Simulation summary

r2SCAN with HSE06 band edges predicts that the a-Al$_2$O$_3$–largely disordered Y$_3$Ir interface (remark: a learned potential made the glass; doubtful) has a hole barrier of 5.164 eV.
a dielectric-dependent hybrid + SOC gives the junction between β-Ga$_{1.75}$In$_{0.25}$O$_3$ and β-In$_{0.5}$Al$_{1.5}$O$_3$, pseudomorphic on β-Ga$_2$O$_3$($\bar{2}$01) an electron barrier from the first layer into the second of 1.036 eV, a computed first layer's gap of 4.871 eV and a computed second layer's gap of 6.107 eV.
r2SCAN+rVV10 gives P63/mmc Hf(10-11) on P63/mmc LiNbO2(0001) (remark: this method failed a lab check: work of separation) a work of separation of 0.81 J/m².
r2SCAN+rVV10 predicts that monolayer HfSe$_2$ contacted by Ti$_2$CCl$_2$ has a unrelaxed work of separation of 0.240 J/m², a spacing of 3.386 Å, a work function of the contact of 4.626 eV and a change of vacuum level on adding the sheet of 0.387 eV.